DFT results

PW91 run on AgInCl4 (space group C2/m), sheet, 2 layers finished: valence band maximum below the vacuum level = 6.57 eV
DFT-PBE run on TiTaAl₄ (space group No. 38), (010) surface plane, 3.9 Å thick film finished: work function = 4.17 eV
PET-OMat-S (machine-learned potential) run on α-tungstic oxide (space group No. 130), (100) surface plane, 13.1 Å thick film (remark: doubtful) finished: surface energy σ = 0.94 J/m²
TASK run on Al5GaN6 (space group P31m), C substituting for N (site 3 of 3), 16.7% C finished: total magnetization of the cell = 1 μB, maximum spin magnetic moment on a single atom = 0.223 μB